HSE06 run on V_O defect in the vicinity of the interface between Al2O3 and the As-terminated (001) surface of In0.5Ga0.5As, 5.2 Å into the amorphous Al2O3 from interface 1, the upper As-terminated (001) face of In0.5Ga0.5As against Al2O3, at a site bonded to 3 Al (remark: one site in one model; one charge is only metastable; the glass itself may hold the carrier; not converged with the cell's size; a lower structure may be missing; this method missed its lab check) finished: transition level above valence band of amorphous Al2O3 (+2/0) = 4.78 eV, transition level below conduction band of amorphous Al2O3 (+2/0) = 0.65 eV
ωB97M-V/SMD//B3LYP-D4 run on oxidation in aqueous solution of the Si-Si bond in SiF-Si at a corner atom of a ten-silicon-atom cage capped with H, mimicking a (111) face, by ClO⁻ ions, 3 further explicit waters, etchant at 1 mol/L, multistep oxidation (remark: this method missed its lab check) finished: electronic energy of the reactant complex relative to the separated reactants = -40.3 kJ/mol, electronic energy of the intermediate relative to the separated reactants (adduct) = -48.9 kJ/mol, electronic energy of the second transition state relative to the separated reactants (Si-O forms, Si-Si breaks and O-Cl breaks) = -40.4 kJ/mol, electronic energy of the product complex relative to the separated reactants = -521.0 kJ/mol
rev-vdW-DF2 run on supported Ir_6 cluster on hydroxylated α-Al2O3(0001) at a bridging-OH density of 15.3 nm⁻², lowest form found, unreacted with the surface (remark: the same calculation in r2SCAN+rVV10 missed its lab check; the intact adatom is only metastable) finished: binding energy per atom against isolated adatoms (positive if bound) = 3.20 eV, energy to detach one atom as an isolated adatom = 4.86 eV
HSE06 run on ordered Hf0.5Zr0.5O2 (space group Pc, no. 7), tungsten incorporated on the hafnium sublattice adjacent to a hafnium-site vacancy, polar orthorhombic phase, Hf and Zr in alternate (001) planes, charge -3, spin 1/2, about C1 symmetry, nucleus: Zr with 7 O at 2.03 to 2.26 Å, 3.42 Å from the atom with the most spin (remark: hardly checked against measurements for such a metal; the isotropic part lacks core polarization) finished: axial ⁹¹Zr hyperfine coupling b (A∥ = a + 2b) = -0.68 MHz
binary-encounter-Bethe (BEB) theory on G0W0 levels//ωB97X-D3(BJ) run on gaseous SbFBr2, name: dibromofluoroantimony (remark: not checked against measurements) finished: electron-impact ionization rate coefficient (Maxwellian electrons, kT = 2 eV) = 3.7e-16 m³/s, electron-impact ionization rate coefficient (Maxwellian electrons, kT = 3 eV) = 3.2e-15 m³/s, electron-impact ionization rate coefficient (Maxwellian electrons, kT = 5 eV) = 2.1e-14 m³/s, electron-impact ionization rate coefficient (Maxwellian electrons, kT = 10 eV) = 1e-13 m³/s
LAK on r2SCAN geometries run on Si3Ge (P-4m2) with Mn on 2.08% of the Si sites (7.5×10²⁰ cm⁻³), ordered alloy, periodic array of neutral dopants, site beside 2 Si and 2 Ge, at the undoped r2SCAN lattice, site symmetry mm2, no spin-orbit coupling (remark: not checked against measurements; another form is close in energy, and other methods may prefer it; its carriers are neither clearly free nor bound; the valence band edge is ill-defined) finished: shift on doping of the lowest level into which the valence band edge splits (majority spin) = -0.542 eV, spectral weight of the lowest level into which the valence band edge splits (majority spin) = 18 %, shift on doping of the second-lowest level into which the valence band edge splits (majority spin) = -0.362 eV, spectral weight of the second-lowest level into which the valence band edge splits (majority spin) = 28 %, shift on doping of the third-lowest level into which the valence band edge splits (majority spin) = 0.440 eV, spectral weight of the third-lowest level into which the valence band edge splits (majority spin) = 31 %
r2SCAN with semicore states run on amorphous In-Zn mixed oxide with a molar In-to-Zn ratio of 5:1, O atom (bonded to 3 In and 1 Zn at 2.06 to 2.21 Å), defect-free, quenched sample 5 (remark: such values missed their lab check; a learned potential made the glass) finished: quadrupole coupling C_Q of ¹⁷O = 2.74 MHz
rev-vdW-DF2 run on the reaction Ni(tmeda)Cl2* → NiCl2* + tmeda* on Al/Ni-terminated NiAl(110) precovered with 21.9 Ni per nm², 1.64 nm² cell, tmeda: tetramethylethylenediamine (remark: this method missed its lab check on clean surfaces' barriers; the path may rise further; only an estimate, as no saddle converged) finished: energy of the transition state relative to the gas-phase reactant = -2.53 eV